Calculated properties

When K on Zr's site in HfZrO4 (Cmmm) is calculated with hybrid DFT (HSE06) (remark: the host's gap may be too narrow), the charge-state transition level (+/0) referenced to the VBM is 0.83 eV, the donor ionization energy (+/0) is 4.52 eV, the charge-state transition level (0/3-) referenced to the VBM is 1.07 eV and the charge-state transition level (0/3-) under the CBM is 4.29 eV.

We ran DD-RSH-CAM + a hydrogenic model with r2SCAN's band mass on a Br-on-Te substitution (Br_Te) in BiSbTe₃ (P2/m, #10) (site 1e of an ordered alloy, neighbours 2×Sb and 4×Bi, ⟨d⟩ = 3.23 Å) (remark: an unsure finite-size correction; spin-orbit coupling matters here, and is left out; this method missed its lab check) and found that its charge-state transition level (+/0) referenced to the VBM is 0.47 eV and its donor ionization energy (+/0) is 0.00 eV.